DFT results

## single Ir atom on free-standing ML 1T-PtS$_{2}$ with a top-bottom S vacancy pair at the shortest possible separation, adsorption site, 46-atom periodic sheet
r²SCAN+rVV10 results
HOMO energy relative to the vacuum level on the atom's side: -5.90 eV
ε$_{LUMO}$ relative to E$_{vac}$ on the atom's side: -5.11 eV

## alpha-TeO2 (P41212), S on O's site
r²SCAN with HSE06 band edges results
remark: the host's gap may be too narrow; the carriers probably lie mostly on the host's atoms
transition level (+4/0) above E$_{v}$: 1.43 eV
transition level (+4/0) below E$_{c}$: 2.73 eV
transition level (0/−2) above E$_{v}$: 3.31 eV
transition level (0/−2) below E$_{c}$: 0.86 eV

## solution-phase reaction H$_{2}$O$_{2}$ + SiH(OH)(SiH$_{3}$)$_{2}$ → H$_{2}$O + Si(OH)$_{2}$(SiH$_{3}$)$_{2}$ (solvent: water), solutes in molecular (undissociated) form, 1 M in pure water, implicit solvation only
r²SCAN-D4/SMD//B3LYP-D4 results
remark: checked against only a few measurements
ΔG$_{rxn}$ at 25 °C: -425.9 kJ/mol

## the reaction RhCl3* → RhCl2* + Cl* on Al/Rh-terminated RhAl(110)
optB88-vdW//rev-vdW-DF2 results
remark: this method puts whole depositions too far uphill
reaction energy for separately adsorbed reactants and products: -0.92 eV

## amorphous phase of In-Ga-Zn-O with 1:4:1 cation stoichiometry, O atom (bonded to 2 In and 1 Zn; to 2 In and 1 Ga without the defect; 1.68 Å from the defect) at interstitial H (charge -1; as a hydroxyl; nearest metals Ga at 2.6 Å, In at 2.7 Å, In at 2.8 Å, In at 2.9 Å and Zn at 2.9 Å)
HSE06 on r²SCAN geometries results
remark: such values missed their lab check; a learned potential made the glass; metals trap two of the electrons, and in HSE06 such forms are almost never as stable as charge +1; includes a lasting rearrangement of the glass
¹⁷O quadrupolar coupling constant C_Q: 3.27 MHz

## heavily C-doped Si$_{3}$Ge (P-4m2) with 2.08% substitution on the Si sublattice (7.5×10²⁰ cm⁻³), ordered alloy, periodic array of neutral dopants, site beside 4 Si, at the undoped r2SCAN lattice, site symmetry -42m
r2SCAN results
remark: not checked against measurements; another form is close in energy, and other methods may prefer it
lattice strain Δa/a$_{0}$ normalised by the number of dopant atoms per unit volume: -8.35 Å^3
computed band gap change due to dopant-induced lattice strain alone: -0.043 eV

## the aqueous conversion of [Ru(C2H7O7P2)(H2O)5]²⁺ (octahedral, doublet, ligand bound by 1 phosphoryl O, protonated at alcohol O and phosphoryl O ×3) to [Ru(C2H7O7P2)(H2O)4]²⁺ (octahedral, doublet, ligand bound by 1 alcohol OH and 1 phosphoryl O, protonated at coordinated alcohol O and phosphoryl O ×3), balanced by liquid water; ligand, in any protonation state: 1-hydroxyethane-1,1-diphosphonate
PBE0-D3(BJ)/SMD//B3LYP-D4 with no outer waters results
remark: not checked against measurements
standard ΔG at 25 °C: 9.8 kJ/mol

## Hf$_{0.5}$Zr$_{0.5}$O$_{2}$ in the tetragonal P42/nmc structure with Al replacing 6.25% of the cations, charge-balanced by vacancies on 1.56% of the O sites, polar-phase (111) in-plane lattice, ε$_{∥}$ = +3%, this phase in its lowest-energy epitaxial orientation, single quasirandom Hf$_{15}$Zr$_{15}$Al$_{2}$O$_{63}$ supercell
PBEsol results
remark: not checked against measurements; the tetragonal cell is distorted, and is tetragonal only on average
min(a$_{pc}$, b$_{pc}$, c$_{pc}$): 5.085 angstrom
intermediate axis length of the pseudocubic unit cell: 5.096 angstrom
largest pseudocubic lattice parameter: 5.219 angstrom

## tetragonal (P42/nmc) ZrO2 with La on 6.25% of the cation sites, compensating vacancies on 1.56% of the O sites and uncompensated vacancies on 3.12% of the O sites, stress-free, one quasi-random Zr30La2O61 cell
PBEsol results
remark: not checked against measurements
mean electronic dielectric constant: 6.15

## SiH$_{2}$I$_{2}$ on the fully Si–H terminated Si(111) surface, adsorbed as the whole molecule, 0.87 per square nanometre
r²SCAN+rVV10 results
shortest nonbonded I···H distance between adsorbate I and surface H: 3.37 angstrom
largest Δr(I–Si) upon adsorption: 0.003 angstrom
largest Δr(Si–H) upon adsorption: 0.002 angstrom

## rutile tin dioxide, aluminum substitutional on tin, charge 0, spin 1/2, about C2v symmetry, nucleus: Al with 6 O at 1.85 to 2.12 Å, part of the defect, 2.12 Å from the atom with the most spin
HSE06 results
remark: the isotropic part lacks core polarization
isotropic ²⁷Al HFCC: -11.5 MHz
axial hyperfine coupling constant b of ²⁷Al with A∥ = a + 2b: 0.91 MHz

## pristine rhodium (111) substrate, C atom (bonded to O and 2 C, and to Rh of the surface; C-O 1.40 Å, C-C 1.44 to 1.50 Å, C-surface Rh 2.12 Å) of intact adsorbed acetylacetone (enol), adsorption density 1.01 nm⁻²
r²SCAN+rVV10 results
vertical distance above the highest heavy atom of the adsorbate-free surface: 2.2 angstrom